{"formula": "clean (001) face of HfO2 in the monoclinic phase", "case": "F atom (bonded to C; F-C 1.32 Å; one of 2 alike) of intact adsorbed hexafluoroacetylacetone (enol), at a coverage of 0.95/nm²", "xc": "r2SCAN+rVV10", "remark": "the surface is metastable, as it has a lower form; at best metastable, as a reacted form is lower; a bond of the surface opens", "z coordinate relative to the highest non-hydrogen atom of the slab without adsorbate [angstrom]": 2.9}
{"formula": "bare β-Ga2O3 (010) surface", "case": "N atom (bonded to 2 C and Hf, and to Ga of the surface; N-C 1.47 to 1.48 Å, N-Hf 2.52 Å, N-surface Ga 1.94 Å; one of 2 alike) of intact adsorbed Hf(NMe2)4, at a coverage of 0.73/nm²", "xc": "r2SCAN+rVV10", "remark": "the surface is metastable, as it has a lower form; partly dissociated, with a bond stretched by over 18%; a bond of the surface opens", "z coordinate relative to the highest non-hydrogen atom of the slab without adsorbate [angstrom]": 1.9}
{"formula": "Ge(100)-(2×1), with one OH and one H on each dimer, and every OH on the same side of the row", "case": "F atom (bonded to Ge of the surface; F-surface Ge 1.80 Å) of reacted ClF3 (split into ClF (with no bond to the surface) and 2 × F (on Ge)), coverage 0.78 per nm²", "xc": "r2SCAN+rVV10", "remark": "other products may be lower", "z coordinate relative to the highest non-hydrogen atom of the slab without adsorbate [angstrom]": -0.7}
{"formula": "bare C54-TiSi2(001)", "case": "Al atom (in C2H6Al; bonded to 2 C, and to 2 Si and 2 Ti of the surface) of reacted AlHMe2 (split into C2H6Al (on Si and Ti) and H (on Si and Ti)), coverage 0.64 per nm²", "xc": "r2SCAN+rVV10", "remark": "the thin slab distorts; the surface is metastable, as it has a lower form; other products may be lower", "z coordinate relative to the highest non-hydrogen atom of the slab without adsorbate [angstrom]": 1.8}